IrCeGe3 [I4mm]
functional: r²SCAN
density: 9.30 g/cm³
energy above competing phases: -32 meV/atom
cohesive energy: 5.28 eV/atom
states at Fermi level: 0.28 per eV per atom

AlSc3O6 [R-3]
functional: r2SCAN0
electronic permittivity: 3.59
lowest optical vibration at Γ: 180 cm⁻¹
highest vibration at Γ, with the longitudinal shift: 792 cm⁻¹

AlNdGe [I41md]
functional: HSE06
remark: 4f levels left out
calculated band gap: 0.00 eV

InBi3S6 [P21/m]
functional: HSE06 with spin-orbit coupling
band gap by HSE06 with spin-orbit coupling: 1.40 eV
inversion energy by HSE06 (negative if inverted): 1.45 eV
topological band gap by HSE06: 0.00 eV